1. Ge8 Mg16 P32 Sn7 Ti1 in I-4: r²SCANh calculated band gap 1.83 eV